Computed values

tetragonal Rh2TaSi [I4/mmm] was studied in r²SCAN, where its ε″ (interband, 3 eV) equals 22 and its ε″ (interband, 5 eV) equals 16.
La3Ir2In4 [P-6] was studied in r²SCAN, where its ε″ (interband, 0.5 eV) equals 70, its ε″ (interband, 0.75 eV) equals 42, its ε″ (interband, 1 eV) equals 24, its ε″ (interband, 1.25 eV) equals 22, its ε″ (interband, 1.5 eV) equals 19 and its ε″ (interband, 2 eV) equals 24.
Within r²SCAN, cubic Rh7In [Fm-3m] is found to have an ε″ (interband, 3 eV) of 14 and an ε″ (interband, 5 eV) of 4.7.
Within r²SCAN, tetragonal Ca3AgGa2 [P4/mmm] is found to have an ε″ (interband, 3 eV) of 6.4 and an ε″ (interband, 5 eV) of 4.0.
Within r²SCAN, orthorhombic LaAg2 [Cmcm] is found to have an ε″ (interband, 3 eV) of 7.3 and an ε″ (interband, 5 eV) of 6.4.
Within r²SCAN, monoclinic Pd2Au5In4 [P2/m] is found to have an ε″ (interband, 0.5 eV) of 87, an ε″ (interband, 0.75 eV) of 102, an ε″ (interband, 1 eV) of 63, an ε″ (interband, 1.25 eV) of 43, an ε″ (interband, 1.5 eV) of 30 and an ε″ (interband, 2 eV) of 14.
tetragonal AgAuTe2 [P4/mmm] was studied in r²SCAN, where its ε″ (interband, 0.5 eV) equals 52, its ε″ (interband, 0.75 eV) equals 40, its ε″ (interband, 1 eV) equals 13, its ε″ (interband, 1.25 eV) equals 5.6, its ε″ (interband, 1.5 eV) equals 2.9 and its ε″ (interband, 2 eV) equals 4.1.
hexagonal TbNiAl [P-62m] was studied in r²SCAN, where its ε″ (interband, 3 eV) equals 14 and its ε″ (interband, 5 eV) equals 6.9.
Within r²SCAN, NdAg2Si2 [I4/mmm] is found to have an ε″ (interband, 3 eV) of 14 and an ε″ (interband, 5 eV) of 9.6.
cubic HfRhPtIn [F-43m] was studied in r²SCAN, where its ε″ (interband, 0.5 eV) equals 32, its ε″ (interband, 0.75 eV) equals 32, its ε″ (interband, 1 eV) equals 40, its ε″ (interband, 1.25 eV) equals 20, its ε″ (interband, 1.5 eV) equals 11 and its ε″ (interband, 2 eV) equals 6.3.
Sc2AuZn2 [Cm] was studied in r²SCAN, where its ε″ (interband, 0.5 eV) equals 81, its ε″ (interband, 0.75 eV) equals 69, its ε″ (interband, 1 eV) equals 51, its ε″ (interband, 1.25 eV) equals 32, its ε″ (interband, 1.5 eV) equals 24 and its ε″ (interband, 2 eV) equals 14.
Within r²SCAN, tetragonal Sc2MgH2 [I4/mmm] is found to have an ε″ (interband, 3 eV) of 5.9 and an ε″ (interband, 5 eV) of 3.0.
MgTiZn6 [P4/mmm] was studied in r²SCAN, where its ε″ (interband, 0.5 eV) equals 69, its ε″ (interband, 0.75 eV) equals 42, its ε″ (interband, 1 eV) equals 34, its ε″ (interband, 1.25 eV) equals 33, its ε″ (interband, 1.5 eV) equals 28 and its ε″ (interband, 2 eV) equals 24.
ScTiRh2 [P4/mmm] was studied in r²SCAN, where its ε″ (interband, 3 eV) equals 17 and its ε″ (interband, 5 eV) equals 10.
tetragonal Sr8P5Te [I-4] was studied in r2SCAN+rVV10, where its ε″ (interband, 3 eV) equals 11 and its ε″ (interband, 5 eV) equals 8.8.
Within r2SCAN+rVV10, CaLa3Se4 [Pm-3m] is found to have an ε″ (interband, 0.5 eV) of 8.5, an ε″ (interband, 0.75 eV) of 4.3, an ε″ (interband, 1 eV) of 1.3, an ε″ (interband, 1.25 eV) of 1.2, an ε″ (interband, 1.5 eV) of 1.4 and an ε″ (interband, 2 eV) of 2.3.
Sc3PSe2 [Immm] was studied in r²SCAN, where its ε″ (interband, 0.5 eV) equals 17, its ε″ (interband, 0.75 eV) equals 7.2, its ε″ (interband, 1 eV) equals 9.0, its ε″ (interband, 1.25 eV) equals 8.0, its ε″ (interband, 1.5 eV) equals 4.2 and its ε″ (interband, 2 eV) equals 3.3.
Within r²SCAN, Sc6Ru5Ir [Immm] is found to have an ε″ (interband, 0.5 eV) of 24, an ε″ (interband, 0.75 eV) of 8.5, an ε″ (interband, 1 eV) of 3.4, an ε″ (interband, 1.25 eV) of 2.7, an ε″ (interband, 1.5 eV) of 4.6 and an ε″ (interband, 2 eV) of 7.9.
Within r²SCAN, monoclinic Zr2Pt2Ga [C2/c] is found to have an ε″ (interband, 3 eV) of 13 and an ε″ (interband, 5 eV) of 9.7.
Within r²SCAN, monoclinic Pd8AgAs2 [C2/m] is found to have an ε″ (interband, 0.5 eV) of 72, an ε″ (interband, 0.75 eV) of 45, an ε″ (interband, 1 eV) of 37, an ε″ (interband, 1.25 eV) of 28, an ε″ (interband, 1.5 eV) of 24 and an ε″ (interband, 2 eV) of 17.
tetragonal Sc2MgPd [P4/mmm] was studied in r²SCAN, where its ε″ (interband, 3 eV) equals 7.5 and its ε″ (interband, 5 eV) equals 8.6.
Within r²SCAN, Mg2Pd5Au [Pbam] is found to have an ε″ (interband, 0.5 eV) of 63, an ε″ (interband, 0.75 eV) of 30, an ε″ (interband, 1 eV) of 19, an ε″ (interband, 1.25 eV) of 16, an ε″ (interband, 1.5 eV) of 16 and an ε″ (interband, 2 eV) of 17.
NdRhIn5 [P4/mmm] was studied in r²SCAN, where its ε″ (interband, 0.5 eV) equals 33, its ε″ (interband, 0.75 eV) equals 31, its ε″ (interband, 1 eV) equals 28, its ε″ (interband, 1.25 eV) equals 24, its ε″ (interband, 1.5 eV) equals 25 and its ε″ (interband, 2 eV) equals 25.
tetragonal Sn5Sb4Se [I4/mmm] was studied in r2SCAN+rVV10, where its ε″ (interband, 3 eV) equals 9.2 and its ε″ (interband, 5 eV) equals 2.6.